First-principles data

According to a test of r2SCAN+U's magnetic order (no splitting calculated), VAsO4 (Pnma, no. 62) has a mean AM spin splitting at the HSE06 level of 0.000 eV.